Simulation summary

Q: What does HSE06 give for substitutional carbon on the oxygen site adjacent to substitutional titanium on the hafnium site in hafnium dioxide [Pca2_1] (in its lowest form at each charge) (remark: not checked against measurements)?
A: The ΔE_f (q = +2, E_F = E_VBM) at a hydrostatic volume change ΔV/V_0 = -1.5% is -7 meV, the ΔE_f (q = +2, E_F = E_VBM) at a hydrostatic volume change ΔV/V_0 = +1.5% is -11 meV, the formation energy at -2% (001) biaxial strain relative to the unstrained crystal, charge state +2, Fermi level at the valence band maximum is -10 meV, the formation energy at +2% (001) biaxial strain relative to the unstrained crystal, charge state +2, Fermi level at the valence band maximum is -50 meV, the change in defect formation energy at -1% strain under uniaxial stress along [100], charge state +2, Fermi level at the VBM is -14 meV and the change in defect formation energy at +1% strain under uniaxial stress along [100], charge state +2, Fermi level at the VBM is 8 meV.

Q: What does HSE06 give for As on Si's site next to interstitial F in 4H-SiC [P63mc] (in its lowest form at each charge) (remark: not checked against measurements)?
A: The ΔE_f (q = 0) at a hydrostatic volume change ΔV/V_0 = -1.5% is 228 meV, the ΔE_f (q = 0) at a hydrostatic volume change ΔV/V_0 = +1.5% is -220 meV, the change in defect formation energy at -2% biaxial strain in the (001) plane for charge state 0 is 528 meV, the change in defect formation energy at +2% biaxial strain in the (001) plane for charge state 0 is -506 meV, the strain-induced shift in formation energy for the lowest-energy defect orientation, uniaxial stress along [100], -1% strain, q = 0 is 95 meV and the strain-induced shift in formation energy for the lowest-energy defect orientation, uniaxial stress along [100], +1% strain, q = 0 is -105 meV.

Task: estimate the PBEsol result for substitutional hafnium on the tantalum site in WC-type tantalum mononitride (remark: a doubtful electronic state; not checked against measurements).
Answer: formation energy change ΔE_form for a -1.5% hydrostatic change in cell volume 72 meV, formation energy change ΔE_form for a +1.5% hydrostatic change in cell volume -73 meV, strain-induced change in formation energy, (001) biaxial strain of -2% 163 meV, strain-induced change in formation energy, (001) biaxial strain of +2% -172 meV, change in defect formation energy at -1% strain under uniaxial stress along [100] 33 meV and change in defect formation energy at +1% strain under uniaxial stress along [100] -27 meV

Task: estimate the HSE06 result for substitutional carbon on the aluminum site adjacent to substitutional carbon on the aluminum site in alpha-aluminium oxide (in its lowest form at each charge) (remark: the supercell may bias an open shell's anisotropy; not checked against measurements).
Answer: ΔE_f (q = +4, E_F = E_VBM) at a hydrostatic volume change ΔV/V_0 = -1.5% 187 meV, ΔE_f (q = +4, E_F = E_VBM) at a hydrostatic volume change ΔV/V_0 = +1.5% -205 meV, formation energy at +2% (001) biaxial strain relative to the unstrained crystal, charge state +4, Fermi level at the valence band maximum 525 meV, ΔE_form (-1% strain, uniaxial stress ∥ [100], q = +4, E_F at VBM, most stable orientation) 15 meV and ΔE_form (+1% strain, uniaxial stress ∥ [100], q = +4, E_F at VBM, most stable orientation) 72 meV

Task: estimate the HSE06 result for Y on C's site in C [Fd-3m] (in its lowest form at each charge).
Answer: ΔE_f (q = -1, E_F = E_VBM) at a hydrostatic volume change ΔV/V_0 = -1.5% 765 meV, ΔE_f (q = -1, E_F = E_VBM) at a hydrostatic volume change ΔV/V_0 = +1.5% -751 meV, formation energy shift for q = -1 at E_F = E_V under -2% in-plane biaxial strain on (001), energetically preferred orientation 1618 meV, formation energy shift for q = -1 at E_F = E_V under +2% in-plane biaxial strain on (001), energetically preferred orientation -2043 meV, ΔE_form (-1% strain, uniaxial stress ∥ [110], q = -1, E_F at VBM, most stable orientation) 353 meV and ΔE_form (+1% strain, uniaxial stress ∥ [110], q = -1, E_F at VBM, most stable orientation) -528 meV

Q: What does PBEsol give for substitutional zirconium on the scandium site in L12 scandium trialuminide (remark: not checked against measurements)?
A: The formation energy change ΔE_form for a -1.5% hydrostatic change in cell volume is -2 meV, the formation energy change ΔE_form for a +1.5% hydrostatic change in cell volume is 4 meV, the strain-induced change in formation energy, (001) biaxial strain of -2% is -5 meV, the strain-induced change in formation energy, (001) biaxial strain of +2% is 6 meV, the change in defect formation energy at -1% strain under uniaxial stress along [100] is -1 meV and the change in defect formation energy at +1% strain under uniaxial stress along [100] is 1 meV.

Q: What does HSE06 give for an oxygen monovacancy in hafnium zirconate [Pc] (an ordered alloy, in its lowest form at each charge) (remark: the supercell may bias an open shell's anisotropy; not checked against measurements)?
A: The ΔE_f (q = +1, E_F = E_VBM) at a hydrostatic volume change ΔV/V_0 = -1.5% is -24 meV, the ΔE_f (q = +1, E_F = E_VBM) at a hydrostatic volume change ΔV/V_0 = +1.5% is 14 meV, the formation energy at -2% (001) biaxial strain relative to the unstrained crystal, charge state +1, Fermi level at the valence band maximum is -98 meV, the formation energy at +2% (001) biaxial strain relative to the unstrained crystal, charge state +1, Fermi level at the valence band maximum is 41 meV, the change in defect formation energy at -1% strain under uniaxial stress along [100], charge state +1, Fermi level at the VBM is 2 meV and the change in defect formation energy at +1% strain under uniaxial stress along [100], charge state +1, Fermi level at the VBM is -4 meV.

Task: estimate the HSE06 result for substitutional nickel on the yttrium site in cubic yttrium(III) oxide [Ia-3] (in its lowest form at each charge) (remark: the supercell may bias an open shell's anisotropy; not checked against measurements).
Answer: ΔE_f (q = -1, E_F = E_VBM) at a hydrostatic volume change ΔV/V_0 = -1.5% -99 meV, ΔE_f (q = -1, E_F = E_VBM) at a hydrostatic volume change ΔV/V_0 = +1.5% 90 meV, formation energy shift for q = -1 at E_F = E_V under -2% in-plane biaxial strain on (001), energetically preferred orientation -187 meV, formation energy shift for q = -1 at E_F = E_V under +2% in-plane biaxial strain on (001), energetically preferred orientation 44 meV, ΔE_form (-1% strain, uniaxial stress ∥ [110], q = -1, E_F at VBM, most stable orientation) -52 meV and ΔE_form (+1% strain, uniaxial stress ∥ [110], q = -1, E_F at VBM, most stable orientation) -2 meV